Computed values

MnYbSb2 (P4/nmm), Pb-for-Sb substitution (PbSb) (8-fold site), 1 in 16 | r²SCAN (remark: doubtful) | total spin magnetic moment of the cell 1.052 μ_B